First-principles data

compound  space group  system  theory  remark  result
MgScTa  I4mm  -  MS0  -  density of states within about 0.2 eV of the Fermi level 0.558 states/eV per atom; mean Fermi velocity 2.699 10⁵ m/s
Nb3Ru  Pm-3n  -0.5% axial strain in the [111] direction  GGA-PBEsol  -  density of states within about 0.2 eV of the Fermi level 0.726 states/eV per atom; energy relative to the unstrained cell 0.208 meV/atom; uniaxial stress, positive in tension -0.808 GPa
NbCo2Pt  P4/mmm  -  optB86b-vdW+SOC  -  density of states within about 0.2 eV of the Fermi level 0.536 states/eV per atom; largest spin moment on one atom 0.485 μB; largest orbital moment on one atom, in size 0.023 μB
Ni2AuSn4  R-3m  -  optPBE-vdW  -  density of states within about 0.2 eV of the Fermi level 0.404 states/eV per atom
CaPt3Si2  P6/mmm  -  HSE  -  density of states within about 0.2 eV of the Fermi level 0.355 states/eV per atom
Mg2TiPb  P4/mmm  on the lattice of Mg2TiHg  r²SCAN  -  density of states within about 0.2 eV of the Fermi level 0.546 states/eV per atom; mean Fermi velocity 4.050 10⁵ m/s; shear modulus (Hill average) 55.72 GPa; Young's modulus (Hill average) 138.7 GPa; elastic constant C11 155.5 GPa; elastic constant C12 76.86 GPa
CaZn3In  I4mm  -1% isotropic strain within the (100) plane  r²SCAN  -  density of states within about 0.2 eV of the Fermi level 0.393 states/eV per atom; energy relative to the unstrained cell 1.198 meV/atom; mean in-plane stress, positive in tension -0.817 GPa
CaIr2Sn7  I4/mmm  -  MS-PBEl  -  density of states within about 0.2 eV of the Fermi level 0.390 states/eV per atom
La2Co2Pb  R-3m  on the lattice of La2Co2Ge  HSE  -  density of states within about 0.2 eV of the Fermi level 0.876 states/eV per atom
Al3N2As  I-4m2  (001) in-plane biaxial strain of +1.5%, no out-of-plane cell relaxation  r²SCAN+D4  -  density of states within about 0.2 eV of the Fermi level 0.040 states/eV per atom
SnPtS2Te2  P2/m  -  rev-vdW-DF2  -  density of states within about 0.2 eV of the Fermi level 0.227 states/eV per atom
Sc5RhPt4  P4/mmm  -  TM  -  density of states within about 0.2 eV of the Fermi level 0.553 states/eV per atom
GaAlNSb  P3m1  -  OFR2  -  density of states within about 0.2 eV of the Fermi level 0.320 states/eV per atom; mean Fermi velocity 5.200 10⁵ m/s
MgPd5  R32  -  OFR2  -  density of states within about 0.2 eV of the Fermi level 1.431 states/eV per atom
FeIr6Cu  P4/mmm  -3.6% axial strain in the [110] direction  r²SCAN  -  density of states within about 0.2 eV of the Fermi level 0.993 states/eV per atom; spin polarisation near the Fermi level 2.95 %; largest spin moment on one atom 3.195 μB; energy relative to the unstrained cell 23.96 meV/atom; uniaxial stress, positive in tension -16.14 GPa
CaLaSe2  P4/mmm  -1.5% isotropic strain within the (001) plane  HSEsol+SOC  -  density of states within about 0.2 eV of the Fermi level 0.240 states/eV per atom; mean Fermi velocity 9.257 10⁵ m/s; energy relative to the unstrained cell 7.208 meV/atom; mean in-plane stress, positive in tension -3.037 GPa
CoPtRh3Al3  P4mm  -  MS2  doubtful  density of states within about 0.2 eV of the Fermi level 0.582 states/eV per atom
Ca2Cu3AlPb4  P-4m2  -  r²SCAN  -  density of states within about 0.2 eV of the Fermi level 0.317 states/eV per atom
ReNiSn  F-43m  on the lattice of MnNiSn  PBEsol+SOC  -  density of states within about 0.2 eV of the Fermi level 1.320 states/eV per atom; largest spin moment on one atom 1.193 μB; largest orbital moment on one atom, in size 0.041 μB
MnRhCoSi  F-43m  -3% isotropic strain within the (001) plane  LDA  -  density of states within about 0.2 eV of the Fermi level 0.582 states/eV per atom; mean Fermi velocity 3.189 10⁵ m/s; spin polarisation near the Fermi level -1.98 %; largest spin moment on one atom 3.064 μB; magnetocrystalline anisotropy (positive for an easy axis) 0.113 meV/atom; magnetocrystalline anisotropy per volume (positive for an easy axis) 1.536 MJ/m³
HgSnS  Cmcm  at p = 2 GPa  HSE  -  density of states within about 0.2 eV of the Fermi level 0.082 states/eV per atom
Mo2Co5Rh  Amm2  (010) in-plane biaxial strain of +3%, no out-of-plane cell relaxation  GGA-PBEsol  -  density of states within about 0.2 eV of the Fermi level 0.790 states/eV per atom; spin polarisation near the Fermi level -4.29 %; largest spin moment on one atom 0.586 μB; energy relative to the unstrained cell 40.42 meV/atom; mean in-plane stress, positive in tension 17.40 GPa
WRh2Co  Cmcm  -  HSE  -  density of states within about 0.2 eV of the Fermi level 0.449 states/eV per atom
CrV3  P4/nmm  -  AM05  -  density of states within about 0.2 eV of the Fermi level 1.301 states/eV per atom